Calculated properties

At the DFT-LDA level, trigonal Al₂NP in P3̄m1, trigonal shows a density of states within about 0.2 eV of the Fermi energy of 0.205 states/eV per atom.
According to rSCAN, tetragonal RuIr₂Si₆ in I4/mmm, tetragonal (using the RuCo₂Si₆ cell parameters) has a density of states within about 0.2 eV of the Fermi energy of 0.323 states/eV per atom.